Simulation summary

orthorhombic TaTiVSi6 (space group Fmm2) / PET-OMAD-S (machine-learned potential) / Hill shear modulus: 75.76 GPa / E_VRH: 196.0 GPa / Poisson's ratio (Voigt–Reuss–Hill average): 0.293 / longitudinal sound velocity vl (polycrystalline): 6.542 km s⁻¹ / vt (polycrystal): 3.538 km s⁻¹ / θD^el: 491.7 K
Hf4AuZnN2 (space group P-6m2) / PET-MAD-S 1.6 (machine-learned potential) / Hill shear modulus: 81.23 GPa / E_VRH: 206.0 GPa / second-order elastic constant C11: 269.6 GPa / second-order elastic constant C12: 79.69 GPa / second-order elastic constant C13: 100.3 GPa / second-order elastic constant C33: 233.2 GPa
monoclinic Hg3Ga3Sb2AsTe3 (space group Cm) / MACE-MPA-0 (machine-learned potential) / Hill shear modulus: 17.62 GPa / E_VRH: 46.09 GPa / maximum phonon frequency at Γ (simulation cell): 201.2 cm⁻¹ / ΔE_mix vs. R3m HgGaSbTe and R3m HgGaAsTe: 0.223 meV per atom / Poisson's ratio (Voigt–Reuss–Hill average): 0.308 / longitudinal sound velocity vl (polycrystalline): 3.123 km s⁻¹
Ta4Al3 (space group P6/mmm) / PET-MAD-S 1.6 (machine-learned potential) / Hill shear modulus: 113.5 GPa / E_VRH: 280.0 GPa / second-order elastic constant C11: 338.5 GPa / second-order elastic constant C12: 123.8 GPa / second-order elastic constant C13: 60.10 GPa / second-order elastic constant C33: 408.1 GPa
Cd3Sn (space group Pm-3m) / HISS / Hill shear modulus: 6.18 GPa / E_VRH: 17.83 GPa / second-order elastic constant C11: 77.16 GPa / second-order elastic constant C12: 40.71 GPa / second-order elastic constant C13: 43.56 GPa / second-order elastic constant C33: 66.76 GPa
trigonal Co3Ag2Ni3 (space group P3m1) / PET-OMat-S (machine-learned potential) / Hill shear modulus: 54.37 GPa / E_VRH: 146.2 GPa / second-order elastic constant C11: 267.1 GPa / second-order elastic constant C12: 139.6 GPa / second-order elastic constant C13: 87.18 GPa / second-order elastic constant C33: 253.4 GPa
NbRu2RhAl2 (space group P4mm) / PET-OMat-S (machine-learned potential) / Hill shear modulus: 84.22 GPa / E_VRH: 221.2 GPa / second-order elastic constant C11: 275.1 GPa / second-order elastic constant C12: 136.9 GPa / second-order elastic constant C13: 162.1 GPa / second-order elastic constant C33: 315.4 GPa
rhombohedral BaSn2N2 (space group R-3m) / SevenNet-l3i5+D3(BJ) (machine-learned potential) / Hill shear modulus: 16.83 GPa / E_VRH: 46.62 GPa / second-order elastic constant C11: 105.9 GPa / second-order elastic constant C12: 43.01 GPa / second-order elastic constant C13: 44.93 GPa / second-order elastic constant C33: 132.3 GPa
tetragonal Sr3CaHg2Ge2 (space group P-4m2) / MACE-MPA-0 (machine-learned potential) / Hill shear modulus: 23.40 GPa / E_VRH: 56.79 GPa / maximum phonon frequency at Γ (simulation cell): 146.6 cm⁻¹ / Poisson's ratio (Voigt–Reuss–Hill average): 0.214 / longitudinal sound velocity vl (polycrystalline): 3.266 km s⁻¹ / vt (polycrystal): 1.970 km s⁻¹
orthorhombic HfV2Pd2 (space group Cmcm) / MACE-MPA-0 (machine-learned potential) / Hill shear modulus: 38.44 GPa / E_VRH: 105.3 GPa / maximum phonon frequency at Γ (simulation cell): 188.0 cm⁻¹ / ΔE_mix vs. I4/mmm V3Pd2 and I4/mmm Hf3Pd2: 17.59 meV per atom / Poisson's ratio (Voigt–Reuss–Hill average): 0.370 / longitudinal sound velocity vl (polycrystalline): 4.225 km s⁻¹
hexagonal Ni2PdSn (space group P6_3/mmc) / PET-OMat-S (machine-learned potential) / Hill shear modulus: 23.70 GPa / E_VRH: 67.39 GPa / second-order elastic constant C11: 188.3 GPa / second-order elastic constant C12: 169.6 GPa / second-order elastic constant C13: 83.56 GPa / second-order elastic constant C33: 242.3 GPa
AgCu (space group R-3m) / PET-OMAD-S (machine-learned potential) / Hill shear modulus: 41.45 GPa / E_VRH: 112.6 GPa / second-order elastic constant C11: 200.6 GPa / second-order elastic constant C12: 104.0 GPa / second-order elastic constant C13: 92.01 GPa / second-order elastic constant C33: 209.6 GPa
trigonal YAgTe2 (space group P-3m1) / PET-OMAD-S+D3(BJ) (machine-learned potential) / Hill shear modulus: 26.52 GPa / E_VRH: 69.55 GPa / second-order elastic constant C11: 91.83 GPa / second-order elastic constant C12: 42.56 GPa / second-order elastic constant C13: 47.23 GPa / second-order elastic constant C33: 95.97 GPa
monoclinic Sr2ZrSnO6 (space group Pm) / SevenNet-0 (machine-learned potential) / Hill shear modulus: 24.96 GPa / E_VRH: 65.67 GPa / Poisson's ratio (Voigt–Reuss–Hill average): 0.316 / longitudinal sound velocity vl (polycrystalline): 4.689 km s⁻¹ / vt (polycrystal): 2.434 km s⁻¹ / θD^el: 304.2 K
hexagonal SrPt2Al9 (space group P6/mmm) / MACE-MPA-0 (machine-learned potential) / Hill shear modulus: 34.60 GPa / E_VRH: 91.61 GPa / second-order elastic constant C11: 144.6 GPa / second-order elastic constant C12: 85.92 GPa / second-order elastic constant C13: 60.32 GPa / second-order elastic constant C33: 101.6 GPa
Sc4AlN5 (space group I4/m) / GGA-PBEsol / Hill shear modulus: 161.0 GPa / E_VRH: 387.5 GPa / second-order elastic constant C11: 421.7 GPa / second-order elastic constant C12: 120.0 GPa / second-order elastic constant C13: 116.6 GPa